hydroxylated HfO2 (monoclinic) (-111), 2.3 terminal + 2.3 bridging OH/nm^2, reaction O-H* + O-Hf(MeCp)2(OMe)* → (O)2Hf(MeCp)2* + MeOH (later ligand exchange; following O-H* + Hf(MeCp)2Me(OMe) → O-Hf(MeCp)2(OMe)* + CH4; the grafted Hf is bonded to one O of the surface), 1.31 nm² surface cell
functional: rev-vdW-DF2//r2SCAN+rVV10
remark: not checked against measurements
E_rxn to the isolated products, best site sampled: 1.50 eV

decomposition of chemisorbed or physisorbed HCHO to surface-bound CH2 and O on Co/Si-terminated CoSi(100)
functional: optB88-vdW//rev-vdW-DF2
remark: not checked against measurements
energy of reaction with all species adsorbed separately: -0.56 eV

Langmuir–Hinshelwood step cyclo[C(CHCH)CCCHCHCH](a) + O(a) → cyclo[C(CHC)CCCHCHCH](a) + OH(a) over Mo(321)
functional: rev-vdW-DF2
remark: not checked against measurements
energy of reaction with all species adsorbed separately: 0.28 eV

α-AlF3(01-12) at the pentacoordinated surface site, ligand transfer F* + SnCl4 → Cl* + SnFCl3, which hands Cl to a top Al atom (originally bonded to 5 F), 1.92 nm² surface cell
functional: ωB97M-V//r2SCAN+rVV10
remark: not checked against measurements; the ligand ends on another atom
reaction energy at infinite separation of both reactants and products: 0.67 eV

decomposition of chemisorbed or physisorbed AlHF to surface-bound AlF and H on Al/Ir-terminated IrAl(110)
functional: rev-vdW-DF2
remark: this method puts whole depositions too far uphill; a bond is so stretched that an adsorbate may be little more than its pieces
energy of reaction with all species adsorbed separately: -0.14 eV

silanol-terminated SiO2(101) in the α-cristobalite structure, αOH = 4.9 OH/nm² (single silanols only), reaction O-SiCl3* + NH3 → O-SiCl2(NH2)* + HCl (co-reactant's ligand exchange; following O-H* + SiCl4 → O-SiCl3* + HCl; the grafted Si is bonded to one O of the surface), 1.63 nm² surface cell
functional: rev-vdW-DF2//r2SCAN+rVV10
remark: not checked against measurements
E_rxn (separated products vs. separated reactants): 0.03 eV
reaction energy ΔE, separated reactants → separated products, at the most favorable site found: -0.06 eV
product-complex energy relative to the separated reactants (products adsorbed, not yet desorbed): -0.46 eV
desorption energy of the gaseous product: 0.50 eV

amorphous Si3N4 with 4.3 NH2 and 4.3 NH per 100 Å² of surface, reaction [C2H4S2]H* + HfCl4 → [C2H4S2]HfCl3* + HCl at a full inhibitor layer of 1,2-ethanedithiol (bound by ethanedithiol + NH2* → C2H5S2* + NH3; 3.4 per nm²), less one molecule per cell,, 1.16 nm² supercell
functional: HSE06-D3(BJ)//r2SCAN+rVV10
remark: not checked against measurements; its edge-sharing tetrahedra may be unusually reactive; one patch of a glass that a learned potential made; the reference layer relaxed to a lower form; the slab has a lower form
ΔE, separated reactants → adsorbed products: -0.29 eV
reaction energy including product desorption, relative to the separated reactants: 0.29 eV

Rh(111) + 4.0 Cl nm⁻² (terrace), etch step *RhCl2 + *Cl → RhCl3(g) (the Rh is an adatom, and takes Cl from the terrace), 0.99 nm² surface cell
functional: RPBE//r2SCAN+rVV10
remark: not checked against measurements; its electronic state is in doubt; r2SCAN+rVV10's magnetism here may be an artefact; the open-shell product is less sure
energy of reaction with the products at infinite separation: 2.76 eV
product desorption energy: 2.54 eV
E_des (from the most stable adsorbed form found): 2.73 eV

elementary step CH3NH* + * → CH3* + NH* on Ru(10-15)
functional: optB88-vdW//rev-vdW-DF2
remark: not checked against measurements
energy of reaction with all species adsorbed separately: -0.35 eV

cleavage of chlorine from surface-bound MoCl5, with MoCl4 and Cl both staying adsorbed, on Mo3Si(110) terminated by silicon
functional: optB88-vdW//rev-vdW-DF2
remark: this method puts whole depositions too far uphill
energy of reaction with all species adsorbed separately: -0.45 eV

elementary step Ir(CH2CHCH2)(CO)2* + * → Ir(CO)2* + CH2CHCH2* on Ir(111)
functional: rev-vdW-DF2
remark: this method puts whole depositions too far uphill
energy of reaction with all species adsorbed separately: 0.03 eV

cleavage of hydrogen from surface-bound SiH2OH, with SiHOH and H both staying adsorbed, on Mo5Si3(110) terminated by silicon
functional: RPBE//rev-vdW-DF2
remark: not checked against measurements
energy of reaction with all species adsorbed separately: 0.00 eV

otherwise Cl-terminated Si(001)-(2×1), reaction H* + H* → H2(g) (recombinative desorption) at the two atoms of one dimer (Si-H and Ge-H), 2.36 nm² surface cell
functional: rev-vdW-DF2//r2SCAN+rVV10
remark: not checked against measurements; other bonds change too; the surface rearranged as it relaxed
overall reaction energy, products separated: 1.54 eV
reaction energy ΔE before by-product desorption, products adsorbed: 1.43 eV
desorption energy of the gaseous product: 0.11 eV

SiCl* dissociation to Cl* and Si* on NiSi(111) with mixed Ni/Si termination
functional: optB88-vdW//rev-vdW-DF2
remark: not checked against measurements
energy of reaction with all species adsorbed separately: -0.37 eV

Mo(NH2)(CO)5* → Mo(CO)5* + NH2* on the Mo/N-terminated β-Mo2N(001) surface
functional: r2SCAN+rVV10//rev-vdW-DF2
remark: this method puts whole depositions too far uphill
energy of reaction with all species adsorbed separately: -1.31 eV

surface reaction Ti(CH3CH(CH2)CH3)Br3(ads) → TiBr3(ads) + CH3CH(CH2)CH3(ads) on Al-terminated γ-TiAl(110)
functional: r2SCAN+rVV10//rev-vdW-DF2
remark: this method puts whole depositions too far uphill; the energy of spin polarization is rev-vdW-DF2's; the slab's lower magnetic state isn't used
energy of reaction with all species adsorbed separately: 0.31 eV

reaction Ti(CH3CH(CH3)O)(CH3C(CH3)O)* → Ti(CH3CH(CH3)O)* + CH3C(CH3)O* on Si/Ti-terminated C54-TiSi2(131) (axes a < b < c)
functional: rev-vdW-DF2
remark: this method puts whole depositions too far uphill
energy of reaction with all species adsorbed separately: 1.02 eV

hydroxylated β-Ga2O3(010) with 5.8 terminal and 5.8 bridging OH/nm², reaction O-H* + O-GaMe2* → (O)2GaMe* + CH4 (later ligand exchange; following O-H* + GaMe3 → O-GaMe2* + CH4; the grafted Ga is bonded to one O and one OH of the surface), 1.37 nm² surface cell
functional: RPBE//r2SCAN+rVV10
remark: not checked against measurements
overall reaction energy, products separated: -1.01 eV
E_rxn to the isolated products, best site sampled: -0.92 eV
reaction energy ΔE before by-product desorption, products adsorbed: -0.86 eV
desorption energy of the gaseous product: -0.15 eV

surface reaction cyclo[CH2CH2CH2CH2CH2CH](ads) → cyclo[CH2CH2CH2CH2CHCH](ads) + H(ads) on Ni(111)
functional: r2SCAN+rVV10//rev-vdW-DF2
remark: not checked against measurements
energy of reaction with all species adsorbed separately: -0.44 eV

amorphous Ta2O5 with 4.7×10¹⁴ OH/cm², reaction [C2H3O2]* + HfCl4 → Cl* + [C2H3O2]HfCl3* at a full inhibitor layer of acetic acid (bound by AcOH + OH* → C2H3O2* + H2O; 3.9 per nm²), less one molecule per cell,, 1.27 nm² supercell
functional: optB88-vdW//r2SCAN+rVV10
remark: not checked against measurements; in the adsorbed product the ligand only bridges to the surface; one patch of a glass that a learned potential made; the slab has a lower form
ΔE, separated reactants → adsorbed products: -1.94 eV

reaction Ti(N(CH3)2)3(Cp)* → Ti(N(CH3)2)2(Cp)* + N(CH3)2* on N/Ti-terminated TiN(100)
functional: rev-vdW-DF2
remark: this method puts whole depositions too far uphill
energy of reaction with all species adsorbed separately: -1.60 eV

surface reaction Al(C2H5)2_ads → Al(C2H5)_ads + C2H5_ads on RuAl(100), Al termination
functional: rev-vdW-DF2
remark: this method puts whole depositions too far uphill
energy of reaction with all species adsorbed separately: 0.24 eV

decomposition of chemisorbed or physisorbed NH2 to surface-bound NH and H on Al/Sc-terminated Al3Sc(111)
functional: r2SCAN+rVV10//rev-vdW-DF2
remark: not checked against measurements
energy of reaction with all species adsorbed separately: -0.64 eV

4H-SiC(0001) with a single hydrogen atom chemisorbed on each first-layer Si atom, etch step F2(g) → F (on the site's neighbour H) + F (on the site's own Si), with the surface's Si-H parted, which frees HF (the first reaction of F2 near the Si-C back bond of (*C)3SiH), 0.98 nm² surface cell
functional: HSE06-D3(BJ)//r2SCAN+rVV10 with a CCSD(T) cluster correction
remark: not checked against measurements; on the hexagonally stacked one of this polytype's two terraces
ΔE (separated reactants → product): -7.32 eV

hydrogenated amorphous silicon carbonitride (SiCN:H) with 39% H (modelled as Si36N22C28H54), reaction Si-N + H2S → Si-SH + H-N of one molecule with one Si-N bond, at one 1.81 Å bond picked as typical, with the attacked Si bonded to 1 H, 1 N and 2 C, and the leaving N to 3 Si at angles of 109° and 123° to the bond
functional: r2SCAN on r2SCAN+rVV10 geometries
remark: the same calculation in r2SCAN+rVV10 missed its lab check on reaction energies; the glass is a bond-switching model; includes a lasting rearrangement of the glass
overall reaction energy from the free gas molecule and guest-free glass to the product (negative if downhill): 0.52 eV

cleavage of chlorine from surface-bound SiClF, with SiF and Cl both staying adsorbed, on CoSi2(111) terminated by silicon
functional: r2SCAN+rVV10//rev-vdW-DF2
remark: not checked against measurements
energy of reaction with all species adsorbed separately: -0.16 eV

clean Si(001)-2×1 with −3.0% in-plane biaxial strain, reaction N (adatom) + Si (top layer) → N (top layer) + Si (adatom) (an adatom's exchange into the top layer), 2.22 nm² surface cell
functional: RPBE//r2SCAN+rVV10
remark: not checked against measurements
E_rxn: -0.01 eV

amorphous MoO3 with an OH density of 4.1 nm⁻², as a model of native Mo oxide, reaction Ru(tmm)(CO)3 → Ru(tmm)(CO)2* + CO (Ru(tmm)(CO)3 = tricarbonyl(trimethylenemethane)ruthenium) at a full inhibitor layer of acetic acid (bound by AcOH + OH* → C2H3O2* + H2O; 4.1 per nm²), less one molecule per cell,, 1.46 nm² supercell
functional: r2SCAN+rVV10
remark: not checked against measurements; a structure isn't fully relaxed; one patch of a glass that a learned potential made; the reference layer relaxed to a lower form; the separated products may be too high
reaction energy including product desorption, relative to the separated reactants: 0.75 eV

PO* → O* + P* on Al/Ni-terminated NiAl(110)
functional: optB88-vdW//rev-vdW-DF2
remark: not checked against measurements
energy of reaction with all species adsorbed separately: -0.91 eV

surface reaction CH2NC_ads → CH2_ads + CN_ads at the Al/Co-terminated (110) surface of CoAl
functional: rev-vdW-DF2
remark: not checked against measurements
energy of reaction with all species adsorbed separately: -0.41 eV

bare W(110) slab, reaction MoCl5 → MoCl4* + Cl* at a full inhibitor layer of butylamine (bound by BuNH2 → C4H10N* + ½ H2; 6.1 per nm²), less one molecule per cell,, 1.48 nm² supercell
functional: r2SCAN+rVV10
remark: not checked against measurements; other bonds change too; the inhibitors move aside, over an unknown barrier
ΔE, separated reactants → adsorbed products: -3.89 eV

the reaction NC(O)O* → NCO* + O* on Cu(111)
functional: RPBE//rev-vdW-DF2
remark: not checked against measurements
energy of reaction with all species adsorbed separately: -0.81 eV